Computed values

r2SCAN gives Sm2EuBeO5 in #14 an electron effective mass of 0.90 m₀.
r2SCAN gives LiY5S8 in #82 an electron effective mass of 0.76 m₀.
r2SCAN gives Ba4TiRu3O12 in #166 an electron effective mass of 6.60 m₀.
r2SCAN predicts that Ba3SrTa2O9 in P-3m1 has an electron effective mass of 0.91 m₀.